Simulation summary

Q: What does PET-OMAD-S (machine-learned potential) give for VMo₂B₂ [P4/mbm, No. 127]?
A: The volume is 11 Å³ per atom.

Task: estimate the DFT (PBEsol) result for SrCuSi [P63/mmc].
Answer: volume 22 Å³ per atom